First-principles data

At the LDA level, the (110) face of pyrite-type GeN2 (#205) (film 6.6 angstroms in thickness) shows an electron work function of 5.22 eV. According to PBEsol, a neutral Fe vacancy (site 2 of 2) in Fe6AlGe (P-6m2) (24-atom cell) has a density of states within about 0.4 eV of the Fermi energy of 0.877 states/eV per atom, a DOS spin polarization near EF of -21.17 %, a total spin moment per cell of 35.06 Bohr magnetons and a highest spin magnetic moment among all atomic sites of 2.184 Bohr magnetons.